Cu_Ta defect at a depth of 3.3 Å in N-terminated ε-TaN(10-11) / rev-vdW-DF2 (remark: this method missed its lab check on pure metals) / Cu_Ta defect formation energy with chemical potentials from solid Cu and solid Ta 3.72 eV
dissociative ionization of gaseous SiH3(NH2) by electron impact to give SiH3 + NH2⁺ + 2 e⁻ / CCSD(T)//ωB97X-D3(BJ) (remark: not checked against measurements) / thermochemical reaction threshold ΔE(0 K) 15.46 eV
Br⁻ + VO2⁺ ion-pair channel of gas-phase VO2Br under electron impact / B2GP-PLYP-D3(BJ)//ωB97X-D3(BJ) (remark: not checked against measurements) / thermochemical reaction threshold ΔE(0 K) 8.79 eV
the gas-phase dissociation GaCpCl2 → GaCpCl + Cl / B2GP-PLYP-D3(BJ)//ωB97X-D3(BJ) (remark: not checked against measurements) / bond dissociation energy at 0 K 4.15 eV